{"compound": "As1 Li2 P1 Zn2", "space_group": "P-4m2, #115", "method": "GGA-PBE", "ΔH_mix relative to LiZnP (F-43m) and LiZnAs (F-43m) [meV atom⁻¹]": 5.065}
{"compound": "As1 Li4 P3 Zn4", "space_group": "P-43m, #215", "method": "r²SCAN", "remark": "doubtful: it includes the strain energy of another functional's geometry", "ΔH_mix relative to LiZnP (F-43m) and LiZnAs (F-43m) [meV atom⁻¹]": 3.630}